* thermal ALD cycle Ni(CH₂CHCH₂)₂ → purge → Al(CH₃)₃ → purge for NiAl on the Al-terminated (100) surface of NiAl, doses: 10 Pa for 2 s then 100 Pa for 10 s, with 5 s purges: a mean-field microkinetic model on rev-vdW-DF2 (worse than guessing on published processes) (remark: this model missed its lab check; growth from the precursor alone may be false; the model has no sink for the precursor's carbon, so any that stays limits growth; no growth of NiAl, with solid C favoured; that may be false, as this functional puts deposition too far uphill) net per-cycle Al growth at 100 °C 0.00 atoms/nm², net per-cycle Ni growth at 100 °C 0.00 atoms/nm²
* thermal ALD of CuAl2 on Al/Cu-terminated θ-CuAl2(101) from Cu(hfac)(vtms), then AlI3, then H2, doses: 10 Pa for 2 s then 100 Pa for 10 s then 100 Pa for 10 s, with 5 s purges, hfac: hexafluoroacetylacetonate, vtms: vinyltrimethylsilane, SiC5H12: a mean-field microkinetic model on RPBE//rev-vdW-DF2 (worse than guessing on published processes) (remark: this model missed its lab check; the precursor already loosens a ligand as it lands; the model has no sink for the precursor's carbon, so any that stays limits growth; saturation is unsure, as dense layers rebuild the surface; no growth of CuAl2, with solid C favoured; that may be false, as this functional puts deposition too far uphill) net per-cycle Al growth at 100 °C 0.00 atoms/nm², net per-cycle Cu growth at 100 °C 0.00 atoms/nm²
* thermal ALD of Ni2Al3 on Al-terminated Ni2Al3(10-11) from Ni(dmap)2, then AlH3(N(CH3)3), doses: 10 Pa for 2 s then 100 Pa for 10 s, with 5 s purges, dmap: 1-dimethylamino-2-propoxide: a mean-field microkinetic model on RPBE//rev-vdW-DF2 (worse than guessing on published processes) (remark: this model missed its lab check; growth from the precursor alone may be false; the precursor already loosens a ligand as it lands; the model has no sink for the precursor's carbon, so any that stays limits growth; saturation is unsure, as dense layers rebuild the surface; unlimited, CVD-like growth from an endless supply of gas, off the film's composition, with solid Al2O3 favoured; the co-reactant alone keeps depositing its own metal; not yet steady) net per-cycle Al growth at 300 °C 9.2e+06 atoms/nm², net per-cycle Ni growth at 300 °C 1.3 atoms/nm²